HSE06 gives La3RuSi in Pm-3m a D(E) averaged from about 0.2 eV below to about 0.2 eV above E<sub>F</sub> of 0.367 states/eV per atom.
r2SCAN gives tetragonal NiPdGe in P4/nmm a D(E) averaged from about 0.2 eV below to about 0.2 eV above E<sub>F</sub> of 0.161 states/eV per atom.
LDA predicts that Pt3Ag5 in Cmmm (+6.75% shear strain between [100] and [010]) has a D(E) averaged from about 0.2 eV below to about 0.2 eV above E<sub>F</sub> of 0.483 states/eV per atom.
PBEsol+SOC gives trigonal NiTi<sub>2</sub>F<sub>9</sub> in P-3m1 a total magnetic moment per atom of 0.18 Bohr magnetons per atom.
HLE17 gives tetragonal Cd<sub>2</sub>PbSeTe<sub>2</sub> in I4/mmm a D(E) averaged from about 0.2 eV below to about 0.2 eV above E<sub>F</sub> of 0.185 states/eV per atom.
MACE-MPA-0 (machine-learned potential) gives tetragonal Ba<sub>5</sub>Sb<sub>2</sub>OTe in P4/mmm a single-crystal elastic constant C44 of 13.21 GPa, a polycrystalline Poisson's ratio ν (Hill average) of 0.265, a polycrystalline longitudinal elastic wave velocity v<sub>l</sub> of 3.329 km s⁻¹, an isotropic aggregate V<sub>S</sub> of 1.882 km s⁻¹ and an elastic Debye temperature θ<sub>D</sub> of 183.1 K.
HSE06 predicts that trigonal InNi<sub>2</sub>PdSb in P3m1 ((0001) biaxial strain, ε = +1%) has a D(E) averaged from about 0.2 eV below to about 0.2 eV above E<sub>F</sub> of 0.384 states/eV per atom, a strain energy of 3.098 meV per atom and an average in-plane normal stress (+ tensile, − compressive) of 2.826 GPa.
vdW-DF2 predicts that monoclinic CoAsO<sub>4</sub> in P2/m has a V/N of 11.5 Å^3/atom.
PBEsol predicts that orthorhombic V<sub>2</sub>NbAs in Cmcm has a V/N of 14.7 Å^3/atom.
PBEsol gives AlPb2NbO6 in Amm2 a ΔE<sub>f</sub> of -2.25 eV atom⁻¹.
r2SCAN gives orthorhombic Pt<sub>2</sub>Ag<sub>6</sub>Mn in Immm (ferromagnetic (001) planes stacked antiferromagnetically) (remark: doubtful: it includes the strain energy of another functional's geometry) an energy relative to the FM-initialized state of -0.89 meV per Mn atom.
r²SCAN+rVV10 predicts that tetragonal AlCrF<sub>6</sub> in P4/mmm (P4/mmm configuration, 67% heteroatomic pairs) has a maximum local spin moment of 2.500 Bohr magnetons and a total energy with respect to the Fm-3m-ordered phase of 10.39 meV per atom.
PBEsol gives Mg4La4BiSb3O2 in Amm2 a D(E) averaged from about 0.4 eV below to about 0.4 eV above E<sub>F</sub> of 0.461 states/eV per atom, a G<sub>Hill</sub> of 40.27 GPa, a Hill Young's modulus E<sub>H</sub> of 101.4 GPa, a polycrystalline Poisson's ratio ν (Hill average) of 0.259, a polycrystalline longitudinal elastic wave velocity v<sub>l</sub> of 4.375 km s⁻¹ and an isotropic aggregate V<sub>S</sub> of 2.496 km s⁻¹.
PBEsol gives rhombohedral Cu<sub>2</sub>PdMg<sub>4</sub> in R-3m a D(E) averaged from about 0.2 eV below to about 0.2 eV above E<sub>F</sub> of 0.366 states/eV per atom, a G<sub>Hill</sub> of 29.31 GPa, a Hill Young's modulus E<sub>H</sub> of 76.62 GPa, a single-crystal elastic constant C11 of 109.6 GPa, a single-crystal elastic constant C12 of 59.75 GPa and a single-crystal elastic constant C13 of 40.75 GPa.
MS2 predicts that monoclinic Ge<sub>6</sub>Se<sub>5</sub>Te in C2/m (under 8 GPa pressure) has a computed bandgap of 0.00 eV.
HSE06 predicts that tetragonal Ni<sub>3</sub>FeCa<sub>2</sub>P<sub>4</sub> in P-4m2 (remark: not the ground state; doubtful: the cell isn't fully relaxed) has a total magnetic moment per atom of 0.39 Bohr magnetons per atom.
PBEsol gives FePd3Ni4 in I4/mmm an isotropic aggregate V<sub>S</sub> of 2.973 km s⁻¹ and an elastic Debye temperature θ<sub>D</sub> of 430.0 K.
PBEsol predicts that orthorhombic CoNiRhRu in Cmm2 has a density of 10.78 g/cm^3, an average nearest-neighbor distance ⟨d<sub>NN</sub>⟩ of 2.506 angstrom, a unit-cell edge length a of 2.664 angstrom, a b lattice parameter of 4.360 angstrom, a lattice constant c of 8.528 angstrom and an avg. NN distance at the Co site (10 neighbors) of 2.560 angstrom.
PBEsol predicts that orthorhombic MoNb<sub>5</sub> in Cmmm (under 16 GPa pressure) has a D(E) averaged from about 0.2 eV below to about 0.2 eV above E<sub>F</sub> of 1.079 states/eV per atom.
HSE06 gives trigonal HgMg<sub>5</sub>S<sub>4</sub>Se<sub>2</sub> in P3m1 ((11-20) biaxial strain, ε = -3%) a strain component in the direction normal to (11-20) of 3.423 %.
rVV10 gives C5H8N4O4 in Cc (at 6 GPa) a lowest zone-center optical phonon frequency (negative if imaginary) of 76.40 1/cm.
OFR2 gives tetragonal IrRu<sub>3</sub>WSi<sub>5</sub> in P4mm (remark: doubtful: it includes the strain energy of another functional's geometry) a ΔE<sub>f</sub> of -0.37 eV atom⁻¹.
r2SCAN gives rhombohedral AuCa<sub>2</sub>O<sub>2</sub>Cl in R-3m ((0001) biaxial strain, ε = -2%) an electron effective mass m* of 0.56 m_e.
PBEsol gives Fe3AlN4 in R3m (+2.4% biaxial strain in the (0001) plane) a strain component in the direction normal to (0001) of -2.313 %.
LDA gives triclinic AlBrI<sub>2</sub> in P-1 (under 2 GPa pressure) a computed minimum direct band gap of 2.773 eV.
r2SCAN predicts that orthorhombic Al<sub>4</sub>NiPt<sub>2</sub>Ru in Cmmm has a V/N of 13.4 Å^3/atom.
PBEsol+DMFT gives monoclinic Pt<sub>2</sub>CoFe<sub>3</sub> in P2/m ((010) biaxial strain, ε<sub>∥</sub> = -3.6%, ε<sub>⊥</sub> = 0) a computed bandgap of 0.00 eV.
PBEsol gives orthorhombic Ti<sub>4</sub>N<sub>3</sub> in Cmmm a ΔE<sub>f</sub> of -1.79 eV atom⁻¹.
r2SCAN gives LuMnRh2 in Pmmm (on the lattice of TiMnRh2) a total magnetic moment per atom of 0.00 Bohr magnetons per atom.
PBEsol gives orthorhombic FeLaSe<sub>3</sub> in Pnma (ferromagnetic (001) planes stacked antiferromagnetically) a V/N of 21.9 Å^3/atom.
SevenNet-0 (machine-learned potential) predicts that BeHg3Te4 in P-4m2 has a lowest zone-center optical phonon frequency (negative if imaginary) of 14.42 1/cm.
r2SCAN predicts that tetragonal SnGaLiSe<sub>4</sub> in I-4 has a V/N of 26.7 Å^3/atom.